Simulation summary

When ilmenite-type zinc metagermanate (R-3) is calculated with r2SCAN, the Fröhlich polaron coupling constant αe of conduction-band electrons is 1.28, the large electron polaron binding energy is 92.5 meV, the Fröhlich coupling constant for holes is 4.25, the hole Fröhlich polaron binding energy E_pol is 326.9 meV, the high-frequency relative permittivity used in polaron modelling is 4.01 and the static dielectric constant ε0 in the Fröhlich polaron model is 14.1.

We ran r2SCAN on Bi2ScO4Br (P4/mmm) and found that its Fröhlich polaron coupling constant αe of conduction-band electrons is 1.28, its large electron polaron binding energy is 61.5 meV, its Fröhlich coupling constant for holes is 2.48, its hole Fröhlich polaron binding energy E_pol is 123.8 meV, its ⟨ħω_LO⟩ is 48 meV and its high-frequency relative permittivity used in polaron modelling is 5.65.

We ran r2SCAN on gamma-copper monobromide (F-43m) and found that its Fröhlich polaron coupling constant αe of conduction-band electrons is 0.68, its large electron polaron binding energy is 13.4 meV, its Fröhlich coupling constant for holes is 1.71, its hole Fröhlich polaron binding energy E_pol is 34.2 meV, its ⟨ħω_LO⟩ is 20 meV and its high-frequency relative permittivity used in polaron modelling is 5.10.

When vacancy-ordered double perovskite rubidium hexabromostannate(IV) (Fm-3m) is calculated with r²SCAN+rVV10, the Fröhlich polaron coupling constant αe of conduction-band electrons is 2.83, the large electron polaron binding energy is 40.4 meV, the Fröhlich coupling constant for holes is 6.15, the ⟨ħω_LO⟩ is 14 meV and the static dielectric constant ε0 in the Fröhlich polaron model is 6.8.

We ran r²SCAN+rVV10 on Sr2MgP2 (Cmc21) and found that its Fröhlich polaron coupling constant αe of conduction-band electrons is 0.96, its large electron polaron binding energy is 34.4 meV, its Fröhlich coupling constant for holes is 1.31, its hole Fröhlich polaron binding energy E_pol is 47.6 meV, its ⟨ħω_LO⟩ is 36 meV and its static dielectric constant ε0 in the Fröhlich polaron model is 13.5.

We ran r²SCAN+rVV10 on NbOBr2 (C2) and found that its Fröhlich polaron coupling constant αe of conduction-band electrons is 1.94, its large electron polaron binding energy is 90.4 meV, its ⟨ħω_LO⟩ is 49 meV and its static dielectric constant ε0 in the Fröhlich polaron model is 13.2.

When zinc hexathiohypodiphosphate (Zn2P2S6) (C2/m) is calculated with r²SCAN+rVV10, the Fröhlich polaron coupling constant αe of conduction-band electrons is 1.14, the large electron polaron binding energy is 30.9 meV, the Fröhlich coupling constant for holes is 1.70, the hole Fröhlich polaron binding energy E_pol is 46.3 meV, the static dielectric constant ε0 in the Fröhlich polaron model is 13.4 and the ⟨ħω_LO⟩ is 27 meV.

When Sr2GaSbO6 (I4/m) is calculated with r2SCAN, the Fröhlich polaron coupling constant αe of conduction-band electrons is 1.57, the large electron polaron binding energy is 103.2 meV, the high-frequency relative permittivity used in polaron modelling is 3.99, the static dielectric constant ε0 in the Fröhlich polaron model is 17.5 and the ⟨ħω_LO⟩ is 64 meV.